Calculations on Al2YLaO6 (space group P4/mmm, tetragonal) (+0.75% shear strain between [110] and [001]) with DFT (PBE) yield a computed E_g (direct) of 3.269 eV.